Li3MoO3F3 (R3) was studied in LDA, where its calculated smallest direct gap equals 4.152 eV.
Within DD-RSH-CAM, Cu$_6$SnWSe$_4$S$_4$ (Imm2, no. 44) ((010) in-plane biaxial strain of +2.4%) is found to have a calculated band gap of 1.76 eV.
Within optB88-vdW, Mg$_3$Ca (Fm$\bar{3}$m, no. 225) is found to have a formation energy of -0.07 eV/atom.
Within r2SCAN, LiScSn2O6 (R3) (+2.4% uniaxial strain along [0001], other dimensions held) is found to have a lowest optical phonon at the zone centre (negative if imaginary) of 156.3 cm⁻¹.
Within mTASK, SnIn$_4$S$_7$ (P$\bar{3}$m1, no. 164) (lattice parameters set to SnIn$_4$Se$_7$ values) is found to have a calculated smallest direct gap of 1.750 eV.
Within vdW-DF3-opt2, ordered ZrS0.5Se0.5Te (P3m1) (-1% strain applied along the [11-20] axis) is found to have a density of states within about 0.2 eV of the Fermi level of 0.271 states/eV per atom, an energy relative to the unstrained cell of 0.728 meV/atom and a uniaxial stress, positive in tension of -0.771 GPa.
Within r2SCAN+D3(BJ), Mg5ZnO6 (P-4m2) is found to have a volume of 14.3 Å³/atom.
Within r2SCAN+D3(BJ), Hf$_4$SSe$_7$ (P3m1, no. 156) is found to have a mean electron effective mass of 0.50 m_e.